Calculated properties

At the scalar-relativistic CCSD(T) level, an isolated pair of neutral Ne and La atoms (lowest electronic state found, relative to the separate atoms) (remark: not checked against measurements; less sure, as one determinant describes the pair poorly) shows an interatomic potential energy U(r) at r = 1.3 Å of 27.87 eV.
At the HSE06-D3(BJ)//r²SCAN+rVV10 level, the reaction O-H* + SiH2Cl2 → O-SiH2Cl* + HCl (first ligand exchange) on Si(100)-(2×1) fully terminated by H–Si–Si–OH dimers, all oriented the same way along the row (A_cell = 1.18 nm²) (remark: not checked against measurements) shows a reactant E_ad (negative for exothermic adsorption) of -0.56 eV, an E(separated products) − E(separated reactants) of -0.43 eV, a net energy change for adsorption plus surface reaction, starting from separated reactants and excluding product desorption of -0.69 eV and an energy of desorption of the volatile reaction product of 0.26 eV.
According to RPBE//rev-vdW-DF2, the dissociation of adsorbed PH into adsorbed H and P on Al/Ir-terminated IrAl(110) (remark: the saddle is mainly another motion than the bond's breaking) has an activation energy (E_a) relative to the adsorbed reactant state of 0.53 eV.
At the LAK on r²SCAN geometries level, an O atom (neighbours Ga at 1.83 Å (which has 3 O), Ga at 1.84 Å (4 O), Zn at 2.00 Å (4 O); 3.09 Å from the defect) at an O vacancy (charge +1; the missing O was bonded to 2 Ga and 1 Zn; nearest metals Ga at 1.8 Å, Ga at 1.9 Å, Zn at 2.6 Å, Ga at 3.5 Å and Ga at 3.8 Å) in amorphous Ga-Zn oxide (Ga:Zn = 1:1) (remark: not checked against measurements; a learned potential made the glass; this form is never the stable one in HSE06) shows an A_iso(¹⁷O) of -29.4 MHz, a smallest-magnitude ¹⁷O A-tensor principal component of -20.7 MHz, a ¹⁷O hyperfine principal value (intermediate in magnitude) of -20.9 MHz and a principal ¹⁷O HFCC (largest in magnitude) of -46.8 MHz.
According to a collision-limit estimate on r²SCAN-D4//PBE0-D3(BJ), the gas-phase reaction PtCl2(PMe3)2 → PtCl2(PMe3) + PMe3 (remark: not checked against measurements) has a log10 of an upper bound on the high-pressure rate constant in s⁻¹ at 200 °C of -3.2, a log10 of an upper bound on the high-pressure rate constant in s⁻¹ at 300 °C of 0.8 and a log10 of an upper bound on the high-pressure rate constant in s⁻¹ at 400 °C of 3.5.
According to DFT (r2SCAN), an O atom (bonded to 1 In, 1 Ga and 1 Zn; 3.47 Å from the defect) at interstitial H (charge -1; as H on metal; nearest metals Ga at 1.6 Å, Zn at 3.1 Å, Zn at 3.2 Å, Ga at 3.2 Å and Zn at 3.3 Å) in InGaZnO4 in a low-density amorphous state at 5.24 g/cm³ (remark: such values missed their lab check; a learned potential made the glass; usually not the lowest form at this charge) has a ¹⁷O quadrupole coupling constant (C_Q) of 5.40 MHz and an EFG asymmetry parameter η of 0.61.
At the rev-vdW-DF2 level, one sulfur atom incorporated on the silicon sublattice in the outermost plane of the silicon-terminated (011) face of PtSi (cell edges b₀ < a₀ < c₀) (remark: metastable, as the impurity lies lower away from the site) shows a perpendicular height of sulfur measured from the outermost atoms of the clean surface of 0.12 Å, a S off-centering distance of 0.21 Å, a shortest S–Pt distance of 2.42 Å, a shortest S–Si distance of 2.89 Å, a Bader net atomic charge Q(S) of -0.33 e and a maximum host-atom displacement of 0.08 Å.
At the DFT (r2SCAN) level, the bcc tungsten (110) junction containing 3.5 silicon atoms per square nanometre at the interface (lower layer first, close-packed rows parallel) (remark: an idealized interface) shows a Bader charge transfer per unit area, Si (positive when the Si donates electrons) of -1.4 e/nm².
At the PBE0-D3(BJ)/SMD//B3LYP-D4 level, the aqueous cleavage of the In-O bond of [In(OH)3-OSi(OH)3]⁻ (a cluster model of a silicate of In) by H3PO4 (3 further explicit waters, etchant at 1 mol/L, a path on which the metal first binds the new group) (remark: this method missed its lab check; the change with temperature is unreliable; the metal has fewer neighbors than in many solids, so may react far more easily than its film; the metal may hold too few waters; ωB97M-V's barriers on metals are below measured ones; forms with a further bridge, which can be much lower, were left out) shows a log10 of the Eyring rate constant per bond (s⁻¹) at 80 °C and 1 M etchant of 7.7 and a log10 of the Eyring rate constant per bond (s⁻¹) at 160 °C and 1 M etchant of 8.6.
At the RPBE//rev-vdW-DF2 level, the reaction of adsorbed cyclopentadienyl to give adsorbed CHCHCHCHCH on the (111) surface of nickel shows an activation energy (E_a) relative to the adsorbed reactant state of 1.02 eV.
According to ωB97M-V//ωB97X-D3(BJ), gaseous MoF4I has a GS spin multiplicity of 2.
At the HSE06-D3//r²SCAN+rVV10 level, CoCp(CO)2 adsorbed on β-Si3N4(0001) with 6.0 F and 6.0 NH per nm² (non-dissociative adsorption, θ = 0.67 nm⁻²) (remark: not checked against measurements) shows an E_slab+ads − E_slab − E_ads,free of -0.63 eV.